Simulation summary

GeSSe (P21/c), ultrathin sheet, 2 layers by HSE06+D3 => ionisation energy 6.69 eV
Ir4Rh2Co2Al7Ga (R-3m), far pair by PBEsol (remark: doubtful) => near-Fermi-level density of states (DOS, window half-width ≈ 0.4 eV) 0.386 states/eV per atom
In2Au4SbBi (I4/mmm), neutral Au antisite on the Sb site, 32-atom cell, from the pure elements by optB88-vdW (remark: doubtful: it includes the strain energy of another functional's geometry) => formation enthalpy 0.29 eV
RbNaMg2Bi2 (P4mm) by r2SCAN => length of lattice vector a 4.817 angstrom, cell length c 8.756 angstrom
Ca2Au3Sn2 (C2/m), neutral vacant Sn site (11-fold site), 42-atom cell, from the pure elements by PBEsol => formation enthalpy 2.40 eV
InAl2GaP3As (Pm) by GW (G0W0 from HSE06) => calculated energy band gap 2.35 eV
Ir3PtGe4 (Pm), As substituting for Ge (next to 4 Ir and 2 Pt), 1 in 16 by HSE06 => substitutional energy 0.00 eV
CaSb2O4 (C2/m), neutral Li interstitial, 28-atom cell by HSE06+D3(BJ) => calculated largest spacing between adjacent energy levels near the Fermi level 2.430 eV, calculated E_LUMO − E_HOMO 0.857 eV, net magnetic moment of the simulation cell (spin only) 1 Bohr magnetons, largest on-site spin moment 0.069 Bohr magnetons
Pt3Si (Pnma), (100) slab, 8.3 Å film by HSE06 => near-Fermi-level density of states (DOS, window half-width ≈ 0.2 eV) 0.297 states/eV per atom
Sc5Ge2Te2 (Cmce), neutral Sc antisite on the Ge site, 36-atom cell by PBEsol => near-Fermi-level density of states (DOS, window half-width ≈ 0.4 eV) 0.886 states/eV per atom
Au3Ag3Al2 (P-62m) by EAM (force field) => bulk modulus B_0 98 GPa
Ga4AlP4Sb (Cm), (010) slab, 3.9 Å film by r²SCAN+rVV10+SOC (remark: doubtful: it includes the strain energy of another functional's geometry) => surface energy 0.74 J/m^2